DFT results

HfO2 in Pca21, F on O's site next to Sc on Hf's site, charge -1, spin 1/2, on the O site with 3 Hf at a mean 2.10 Å, about C1 symmetry, nucleus: Hf with 7 O at 2.04 to 2.26 Å, 3.25 Å from the atom with the most spin; HSE06 (remark: hardly checked against measurements for such a metal; this charge is never the stable one; the electron may be partly the host's own; the orbital term is left out, and may be large; the isotropic part lacks core polarization); A_iso(¹⁷⁷Hf) -0.52 MHz; ¹⁷⁷Hf anisotropic hyperfine parameter b (A∥ = a + 2b) 8.30 MHz
HfZrO₄ in #7, substitutional fluorine impurity at the oxygen site complexed with a substitutional lanthanum impurity at the zirconium site, polar orthorhombic phase, Hf and Zr in alternate (001) planes, charge -1, spin 1/2, on the O site with 1 Hf and 2 Zr at a mean 2.11 Å, about C1 symmetry, nucleus: Hf with 7 O at 2.06 to 2.23 Å, 3.38 Å from the atom with the most spin; DD-PBE0 on HSE06 geometries (remark: hardly checked against measurements for such a metal; this charge is never the stable one; the isotropic part lacks core polarization); A_iso(¹⁷⁷Hf) 25.5 MHz; ¹⁷⁷Hf anisotropic hyperfine parameter b (A∥ = a + 2b) -0.86 MHz